DFT results

Compound & Symmetry & Case & Method & Remark & Lowest optical phonon at the zone centre (negative if imaginary) [cm⁻¹] \\
\hline
Na$_4$MgTe$_2$Cl$_2$ & I4/mmm & - & DFT (PBE) & doubtful & 10.82 \\
L10 titanium aluminide & - & pressure: 9 GPa & DFT (PBEsol) & - & 296.9 \\